Simulation summary

Calculations on SrPd2Zn5 in Immm with DFT (r2SCAN) (remark: metallic, and in good metals electrons carry most of the heat) yield a B/G of 3.07, a compressional wave velocity of 3.60 km/s, a transverse sound velocity of 1.71 km/s, an average acoustic velocity of 1.93 km/s, a Debye temperature of 217 K and a minimum lattice thermal conductivity κ_min of 0.56 W/m·K.
Calculations on SrPdO3 in Cmcm with r2SCAN shifted to the HSE06 gap yield a refractive index in the long-wavelength limit of 2.68, a clamped-ion dielectric permittivity ε(∞) of 7.18, a n(589 nm) of 3.00, a birefringence in the long-wavelength limit of 0.409, a birefringence (λ = 589 nm) of 0.622 and an energy at which direct absorption first reaches 1 per micrometre of 2.48 eV.
With hybrid DFT (HSE06), we obtain for TlCuFeSe2 in I-4m2 a calculated VBM–CBM gap of 1.33 eV.
With r2SCAN shifted to the HSE06 gap, we obtain for K2Y4Cu4S9 in C2/m a refractive index in the long-wavelength limit of 2.46, a clamped-ion dielectric permittivity ε(∞) of 6.04, a n(589 nm) of 2.66, a birefringence in the long-wavelength limit of 0.108, a birefringence (λ = 589 nm) of 0.173 and an energy at which direct absorption first reaches 1 per micrometre of 2.90 eV.